First-principles data

Calculations on Pd4Sc5Si6 (Immm, no. 71) (relaxed using the r2SCAN functional, a the shortest axis and c the longest) with HSE06 yield a vF (Fermi-surface average) of 4.57 ×10⁵ m/s.
With r2SCAN+rVV10, we obtain for the etch step *RuO2F + *F → RuO2F2(g) (the Ru is an adatom, and takes F from the terrace) on Ru(0001) at a terrace loading of 1.0 F/nm² (1.01 nm² supercell) a r(Ru-F) at the TS, bond formed of 2.67 Å, a length of the shortest of 3 scissile Ru-F bonds in the transition-state geometry of 2.62 Å, a Ru–F separation at the saddle point (longest of 3 bonds broken in the reaction) of 4.51 Å and a lower-bound estimate of the imaginary harmonic frequency at the transition state of 102 cm-1.
Calculations on a Ga atom (bonded to 4 O at 1.79 to 1.86 Å) in amorphous indium gallium zinc oxide with an atomic ratio of In:Ga:Zn = 10:1:1 (quenched structure 1, no defects) with LAK on r2SCAN geometries (remark: such values missed their lab check; a learned potential made the glass) yield a ⁷¹Ga QCC (C_Q) of -18.5 MHz.
With PBEsol, we obtain for randomly placed C vacancies in TiC (Fm-3m) (12.0 per 100 lattice sites, or 24% of the C sites) a root-mean-square displacement of atoms from their ideal lattice positions of 0.07 Å and a largest principal strain against the perfect crystal at equal volume (in any cell, uncertain by up to 2 points) of 0.2 %.
Calculations on a single Mo adatom on Ta(110) with Cr in a quarter of its top layer with r2SCAN+rVV10 (remark: this method missed its lab check on metal adatoms; the added element's arrangement is assumed) yield an adatom adsorption energy, E_ads = E(slab+atom) − E(slab) − E(atom) of -5.068 eV.
With transition-state theory on r2SCAN+rVV10, we obtain for Mo(C6H6)2 adsorbed on Si(100)-2×1:H, with a single H on every dimer atom (10 Pa gas pressure, 1.18 nm² cell) (remark: not checked against measurements; a structure isn't fully relaxed) a log10 of the fractional coverage of physisorbed or chemisorbed intact molecules in equilibrium with the gas at 250 °C, not counting reactions of -7.5.
With r2SCAN on r2SCAN+rVV10 geometries, we obtain for a surface Mo atom (bonded to O and 10 Mo, and to N of the adsorbate; 1.1 Å below the adsorbate-free surface's top heavy atom) beside the adsorbed product of the step N2H4 → NHNH2* + H* (N2H4 dissociates at a bond to H) on Mo(110)-(2×1) with 0.5 ML of O in threefold hollow sites (adsorbate coverage of 0.89 per nm²) (remark: the product may have lower forms) a ground-state partial charge on Mo from Bader analysis of 0.51 e and a QTAIM charge of Mo in the presence of the core hole, including the hole's charge of 0.07 e.
Calculations on the gas-phase reaction BiBr3 + NH3 → BiBr2(NH2) + HBr with ωB97M-V//PBE0-D3(BJ) (remark: not checked against measurements) yield a molar enthalpy of reaction, Δ_rH_m, at 298 K of 99.4 kJ/mol, a ΔrG (298 K, 1 bar) of 95 kJ/mol, a ΔrG (500 K, 1 bar) of 91 kJ/mol and a ΔrG (700 K, 1 bar) of 87 kJ/mol.
Calculations on N on the Si site in beta-silicon nitride (P63/m, no. 176) (total magnetic moment 0 μB for q = -3 and 1 μB for q = -4, metastable configuration at q = -3) with HSE06 (remark: a lower electronic state was found; one charge is never the lowest (negative U); the same atoms are lower as another defect; an unsure charge correction; one vibration describes it poorly; such barriers missed their lab check, and real ones can be far lower) yield a classical activation energy for electron capture at charge -3, from the CC diagram of 0.37 eV.
With r2SCAN+rVV10, we obtain for the reaction Si-Si + H2O → Si-OH + H-Si of one molecule with one Si-Si bond in silicon (amorphous, hydrogenated, 10 at.% H, cell formula H12Si108) (at a 2.35 Å bond chosen as representative, where the Si under attack is bound to 4 Si and the departing Si to 4 Si, the latter's back bonds at 98°, 100° and 102° to the bond) (remark: this method missed its lab check on reaction energies; a learned potential made the glass; some cells of the glass have a lower form) a reaction free energy ΔG (T = 25 °C, p = 1 bar for each gas) of 1.03 eV, a reaction free energy ΔG (T = 400 °C, p = 1 bar for each gas) of 1.61 eV and a reaction free energy ΔG (T = 900 °C, p = 1 bar for each gas) of 2.33 eV.
Calculations on atomic F adsorbed on bare Ge(111), with adatoms and rest atoms (2×2) (0.60 adsorbates per nm²) with r2SCAN+rVV10 (remark: this method missed its lab check; the gap nearly closes, so it's sensitive to the cell and method) yield an adsorbate binding energy Eb (more negative = stronger binding) of -4.45 eV and a binding energy relative to ½ F2 (negative = more stable than ½ F2) of -3.59 eV.
With r2SCAN, we obtain for wurtzite GaN alloyed with Lu at 8.33% of the cation sites ((0001) film, -3% epitaxial strain, one Ga44Lu4N48 SQS supercell) (remark: not checked against measurements) an a-axis length of 3.131 Å and a cell length c of 5.313 Å.
With PBEsol ΔSCF on r2SCAN+rVV10 geometries, we obtain for a surface O atom (bonded to Si, and to Si of the adsorbate; 0.4 Å below the adsorbate-free surface's top heavy atom) beside the adsorbed product of the step O-SiMe3* + H → O-SiMe2(CH2)* + H2 (earlier: SiMe3(NMe2) binds at O-H and loses NMe2 as HNMe2) on α-cristobalite SiO2(101) with 4.9 single silanols per nm² (coverage 0.61 per nm²) (remark: its lab check passed, but had no case like this; the product may have lower forms) an EB(O 1s) (adsorbate-free surface E_vac = 0, calibrated to one experimental line) of 537.48 eV and an O 1s binding energy shift relative to the substrate peak of -0.46 eV.
Calculations on the reaction O-H* + ZrCl4 → O-ZrCl3* + HCl on amorphous HfO2 with 6.7 OH per nm² (1.19 nm² cell) with optB88-vdW//r2SCAN+rVV10 (remark: r2SCAN+rVV10 missed its lab check on barriers; one patch of a glass that a learned potential made) yield an ETS − E(separated reactants) of -1.48 eV.
Calculations on one NH3 molecule in amorphous SiO2 with one OH group to six Si (modelled as Si36O75H6) (at one cell's lowest site, centred 2.52 Å from the nearest atom of the undisturbed glass, closest contact N to H 1.65 Å) with r2SCAN on r2SCAN+rVV10 geometries (remark: not checked against measurements; the glass is a bond-switching model) yield an E_sol (vs. free gas, < 0 if bound) of -0.56 eV.
With r2SCAN-D4 on a saddle from the learned potential OrbMol-v2, we obtain for the gas-phase reaction between RuOF4 and atomic H yielding RuOF3 and HF by abstraction (remark: not checked against measurements; DFT didn't confirm this saddle) a ΔEel(TS) vs. isolated reactants for the S = 1/2 path of 9.1 kJ/mol.
Calculations on an isolated pair of neutral Be and Br atoms (lowest electronic state found, positive if the Br end is positive) with scalar-relativistic r2SCAN yield a net electric dipole at a pair distance of 0.8 Å of 1.99 D, a net electric dipole at a pair distance of 0.9 Å of 1.92 D, a net electric dipole at a pair distance of 1 Å of 1.74 D, a net electric dipole at a pair distance of 1.1 Å of 1.66 D, a net electric dipole at a pair distance of 1.2 Å of 1.58 D and a net electric dipole at a pair distance of 1.3 Å of 1.45 D.
With r2SCAN, we obtain for an O atom (bonded to 2 In and 1 Zn; 2.88 Å from the defect) at interstitial H (charge +1; as a hydroxyl; nearest metals Zn at 2.5 Å, Zn at 2.5 Å, In at 2.8 Å, Zn at 3.4 Å and In at 3.5 Å) in low-density amorphous InGaZnO4 (5.53 g/cm³) (remark: not checked against measurements; a learned potential made the glass; without the cell's charged background, about 0.2 eV higher per unit of positive charge; with the core hole its sign may differ) an O 1s XPS binding energy shift (initial-state approximation) referenced to the mean of all O sites in the defect-free film of 0.01 eV and a defect-induced initial-state shift in the O 1s binding energy of the same atom of 0.13 eV.
With LDA on r2SCAN geometries, we obtain for slip by 1/2[1-10] on (111) in C (Fd-3m) (in the shuffle set, with 2×10²⁰ free holes per cm³) (remark: not checked against measurements) an unstable stacking energy, atoms relaxed laterally as well as along the fault normal of 9162 mJ/m².
Calculations on As replacing N in wurtzite aluminum nitride (charge 0, atom: N with 4 Al at 1.91 to 1.92 Å, 4.9 Å from the defect) with PBEsol ΔSCF on r2SCAN geometries (remark: such values missed their lab check) yield a N 1s core-level binding energy shift from the defect-free crystal of 0.21 eV.
Calculations on the TiCl4* + AlH2* ⟶ AlH2Cl* + TiCl3* step at the Al-terminated γ-TiAl (110) slab with harmonic transition-state theory on RPBE//rev-vdW-DF2 (remark: a bond is so stretched that an adsorbate may be little more than its pieces; may include the slab's own magnetism) yield a log10 of the reverse rate coefficient in s⁻¹ per surface site at 300 °C, for unit coverages of the reacting species of 7.8.
Calculations on the initial uptake of bis(cyclopentadienyl)ruthenium after the inhibitor bis(dimethylamino)dimethylsilane (100 Pa; a layer with a one-molecule gap in each cell wherever it stays) on pristine Ru(0001) compared to a-SiO2 with a surface OH density of 4.1 per nm² (10 Pa precursor partial pressure) with transition-state theory on rev-vdW-DF2//r2SCAN+rVV10 (no better than guessing on published processes) (remark: this method missed its lab check on sticking probabilities; first steps on ideal surfaces, not a film's selectivity; one patch of a glass that a learned potential made; the slab has a lower form; this approach missed its lab check on selectivity; uptake on Ru(0001) is rough; uptake on SiO2 may be too high) yield a log10 of the Ru(0001)/SiO2 uptake rate ratio at 150 °C of 25.8 and a log10 of the Ru(0001)/SiO2 uptake rate ratio at 250 °C of 21.6.
Calculations on a B interstitial in tantalum nitride (P-6m2, no. 187) (most stable site, B takes a site of N and pushes that atom out, B next to 1 N, host N displaced off the lattice sites) with r2SCAN (remark: rough, from a coarse k-mesh) yield a relaxation volume of 12.5 Å3.
Calculations on tetragonal (P42/nmc) HfO2 with Sc on 3.12% of the cation sites and Nb on 3.12% of the cation sites (stress-free, one quasi-random Hf30ScNbO64 cell) with PBEsol (remark: the same calculation in r2SCAN+rVV10 missed its lab check) yield a relative energy (polar Pca2_1 phase = 0) of 69.7 meV per formula unit.
Calculations on an H atom (neighbours In at 1.84 Å (which has 4 O), In at 2.04 Å (5 O); nearest O at 2.76 and 2.77 Å) at an O vacancy holding two H (charge +2; as one H on metal and a hydroxyl; the missing O was bonded to 2 In, 1 Ga and 1 Zn; nearest metals In at 2.0 Å, In at 2.2 Å, Ga at 2.2 Å, Zn at 2.9 Å and Ga at 3.4 Å) in amorphous indium gallium zinc oxide with an atomic ratio of In:Ga:Zn = 3:1:2 with HSE06 on r2SCAN geometries (remark: such values missed their lab check, which had only other elements; a learned potential made the glass) yield a ²H NMR quadrupolar coupling parameter C_Q of 0.056 MHz and a ηQ of 0.18.
With r2SCAN+rVV10, we obtain for the reaction CH3* + H* → CH4(g) (recombinative desorption) at two neighbouring top atoms (Sc-CH3 and Ga-H) on GaN(0001) with H background coverage around the reaction site (θ(H) = 3/4, in-plane cell area 1.05 nm²) (remark: not checked against measurements) a reaction energy ΔEr to the isolated products of 0.88 eV.
Calculations on wurtzite-structure GaN containing 8.33 at.% zinc and 8.33 at.% zirconium relative to total cations ((0001) growth plane, 0% biaxial strain, one quasi-random Ga40Zn4Zr4N48 simulation cell, free of domain walls) with r2SCAN+rVV10 (remark: not checked against measurements) yield an e33 of 1.20 C m⁻², an e31 of -0.51 C m⁻², an e15 of -0.31 C m⁻² and a clamped-film piezoelectric coefficient e31,f of -0.90 C m⁻².
Calculations on SiHMe3 adsorbed on hydroxylated α-Al2O3(0001), with 15.3 bridging OH per nm² (molecularly adsorbed at 0.73 per nm²) with rev-vdW-DF2//r2SCAN+rVV10 (remark: not checked against measurements) yield an adsorbate binding energy Eb (more negative = stronger binding) of -0.39 eV.
With PBEsol, we obtain for SrHfO3 perovskite (2 Ga_Hf + 1 O vacancy per 8 f.u.) (lowest arrangement found, stress-free, space group Amm2, pseudocubic axes a ≤ b ≤ c) (remark: the same calculation in r2SCAN+rVV10 missed its lab check; the cell is polar, so this may be a frozen ferroelectric's response; its symmetry isn't settled) a soft TO mode frequency for E ∥ a of 71 cm-1, a frequency of the soft mode polarized along b of 71 cm-1, a soft-mode wavenumber along c of 91 cm-1, a fractional soft-mode contribution to ε_ion along a of 0.13, a soft-mode fraction of the ionic dielectric tensor component ε_ion,bb of 0.13 and a soft-mode fraction of the ionic dielectric tensor component ε_ion,cc of 0.11.
With ωB97M-V//ωB97X-D3(BJ), we obtain for gaseous TiCpH2 (name: (cyclopentadienyl)dihydridotitanium) a Ti 3d AO contribution to the excess-electron MO (optimized anion) of 92 %, a C 2p AO contribution to the excess-electron MO (optimized anion) of 6 % and a r.m.s. radius of the attached electron's orbital in the geometry-optimised anion of 1.3 Å.
With transition-state theory on HSE06-D3(BJ)//r2SCAN+rVV10, we obtain for the reaction MoCl5 → MoCl4* + Cl* at a full inhibitor layer of butylphosphonic acid (bound by BuPO3H2 + OH* → PC4H10O3* + H2O; 1.4 per nm²), less one molecule per cell, on amorphous WO3 with 4.1 OH per nm² (a model of tungsten's native oxide) (1.46 nm² cell, gas at 10 Pa) (remark: not checked against measurements; an unconfirmed saddle; one patch of a glass that a learned potential made; the product can fall back, so it assumes a further step that takes 1 s; with estimated vibrations) a log10 of net reaction events per site per second at 250 °C, disregarding competing reactions of -4.2, a log10 of net reaction events per site per second at 400 °C, disregarding competing reactions of -6.2 and a log10 of net reaction events per site per second at 550 °C, disregarding competing reactions of -7.5.
Calculations on antipolar o-ZrO2 (Pbca) containing 6.25% Gd and 3.12% Si on a cation basis plus compensating V_O on 1.56% of the O sublattice (fully relaxed, single Zr29Gd2SiO63 SQS) with HSE06 on r2SCAN+rVV10 geometries (remark: not checked against measurements) yield a relative energy (polar Pca2_1 phase = 0) of 3.3 meV per formula unit.